{"formula": "RhOCp adsorbed on Rh(100)", "xc": "rev-vdW-DF2", "remark": "this method missed its lab check; a bond is so stretched that an adsorbate may be little more than its pieces", "formation energy (against Rh(s), CH4(g), H2O(g) and H2(g)) [eV]": 4.60}